DFT results

Task: estimate the r²SCAN+rVV10 result for body-centered cubic W (100) with an orthorhombic Si₂N₂O (110) overlayer (remark: an idealized interface; this method failed its lab check).
Answer: inverse interface capacitance with both electronic and lattice screening -1.6 m²/F and relaxed-ion interfacial contribution to the equivalent oxide thickness -0.5 angstrom

Q: What does r²SCAN+rVV10 with HSE06 band edges give for B1 ErAs (100)/cubic ScAuSn (100) (remark: this method failed a lab check: a barrier's change between two metals on one substrate; 4f levels left out)?
A: The barrier height ΦBn is 0.33 eV and the barrier height ΦBp is -0.17 eV.

Q: What does r²SCAN with HSE06 band edges give for an YZn₁₂/AlGaN₂ (101̄0) Schottky contact (remark: this method failed its lab check)?
A: The barrier height ΦBn is 1.98 eV and the barrier height ΦBp is 2.20 eV.

Task: estimate the r²SCAN+rVV10 result for a Cu (111)/V₂O₅ (001) stack (remark: this method failed a lab check: a work of adhesion's change between two substrates).
Answer: work of separation W_sep 1.08 J/m², work of adhesion (limited to the metal's work of cohesion) 1.08 J/m² and wetting angle 115 degrees

Q: What does r²SCAN+rVV10 give for P-3m1 La2O3(01-11) on Cmcm BaZnOS(011)?
A: The work of separation W_sep is 0.91 J/m², the shortest nearest-neighbour distance across the interface is 2.02 angstrom and the dipole-induced potential shift at the interface is -0.38 eV.

Task: estimate the r²SCAN+rVV10 result for polar orthorhombic ZrO₂ (110) with a monoclinic HfS₃ (001) overlayer.
Answer: work of separation W_sep 0.58 J/m², shortest nearest-neighbour distance across the interface 2.94 angstrom and dipole-induced potential shift at the interface -0.50 eV

Q: What does r²SCAN+rVV10 with HSE06 band edges give for rhombohedral Ga₇Te₁₀ (011̄2) grown on cubic ZnSe (110)?
A: The valence band discontinuity ΔEv (positive if higher in Ga₇Te₁₀) is 0.83 eV and the conduction band discontinuity ΔEc (positive if higher in Ga₇Te₁₀) is -0.03 eV.

Task: estimate the r²SCAN with HSE06 band edges result for V2AlC on GaP(001) (remark: this method failed its lab check).
Answer: barrier height ΦBn 1.11 eV and barrier height ΦBp 1.12 eV